DFT results

crystal & space group & functional & calculated band gap with SOC [eV] \\
\hline
NiPt2Se6 & C2/m & r2SCAN+rVV10 & 0.00 \\
Yb2Pt(BO3)2 & P-1 & r2SCAN meta-GGA & 0.00 \\
Y2Ru4IrB4 & Fmmm & r2SCAN meta-GGA & 0.00 \\
MnPd2Au9 & P4/mmm & r2SCAN meta-GGA & 0.00 \\